r²SCAN+rVV10 run on bare W(110) surface, isopropoxodimethylaluminium adsorbed on a full inhibitor layer of aniline (bound by aniline → C6H6N* + ½ H2; 2.0 per nm²), slab cell with a surface area of 1.48 nm² finished: shortest distance from the molecule's O to the surface's W = 2.24 Å, shortest distance from the molecule's Al to the surface's W = 2.79 Å, height of the precursor's Al above the undisturbed layer's top heavy atom = 0.0 Å